Calculated properties

Within r²SCAN+U, Cr1 Li2 O4 Ti1 (Imma, #74) is found to have a mass density of 4.06 g/cm³ and a ΔE vs. competing phases of 39 meV per atom. GdClF2 (Cmcm) was studied in r2SCAN meta-GGA, where its mass density equals 5.84 g/cm³, its ΔE vs. competing phases equals -2 meV per atom and its cohesive energy per atom equals 5.58 eV per atom. Within r2SCAN meta-GGA, GdAu2Si2 (I4/mmm) is found to have a G of 53 GPa and a Young's modulus of elasticity of 138 GPa. Within r²SCAN+U, Co1 Cr1 O3 (R3c, #161) is found to have a V/N of 9.1 Å3/atom.